Calculated properties

PBEsol gives tetragonal Mg2Cd3S5 (I-4m2) an average volume per atom of 23.8 A^3/atom. HSE06+D3(BJ) gives triclinic CH7Ga3O (P-1) (at p = 1.5 GPa) a theoretical direct gap Eg,dir of 3.695 eV. r2SCAN predicts that KAuCdTe2 (P2/c) has a theoretical E_gap of 1.97 eV. EAM (force field) predicts that Ni8AgAu (P2/m) has an average volume per atom of 12.4 A^3/atom. r2SCAN gives SrCuSe2 (Cmcm) a DOS within ~0.2 eV of EF of 0.143 states/eV per atom. r2SCAN predicts that tetragonal HgGaTe2 (I4/mcm) has a theoretical E_gap of 0.00 eV. HSE06 predicts that orthorhombic SnSi5 (C222) (at the lattice parameters of GeSi5) has a theoretical direct gap Eg,dir of 0.877 eV. PBEsol predicts that Sc3VIr4 (R-3m) has a DOS within ~0.2 eV of EF of 0.973 states/eV per atom, a degree of spin polarisation around EF of 46.42 % and a highest spin magnetic moment among all atomic sites of 1.039 μ_B.